Calculated properties

An N atom (bonded to 2 C and Zr; one of 3 alike) of intact adsorbed Zr(NMe2)4 on amorphous SiO2 with 4.1 OH per nm² (coverage 0.69 per nm²) was studied in r2SCAN ΔSCF on r2SCAN+rVV10 geometries (remark: its lab check passed, but had no case like this; one small patch, and a learned potential made the glass; the surface is metastable, as it has a lower form; at best metastable, as a reacted form is lower), where its nitrogen 1s ionisation energy referred to the adsorbate-free surface's vacuum level after calibration against a single measured line equals 402.79 eV.
A surface N atom (bonded to 2 H and Si, and to Ru of the adsorbate; donating an H bond to N; 0.1 Å above the adsorbate-free surface's top heavy atom) beside the adsorbed product of the step Ru(dmbd)(CO)3 → Ru(dmbd)(CO)2* + CO (dmbd = 2,3-dimethylbutadiene) on β-Si3N4(0001) with 6.0 NH2 and 6.0 NH per nm² (coverage 0.67 per nm²) was studied in PBEsol ΔSCF on r2SCAN+rVV10 geometries (remark: its lab check passed, but had no case like this; the product may have lower forms), where its nitrogen 1s ionisation energy referred to the adsorbate-free surface's vacuum level after calibration against a single measured line equals 402.57 eV and its binding energy offset of the nitrogen 1s photoemission peak from the substrate's own peak equals 2.02 eV.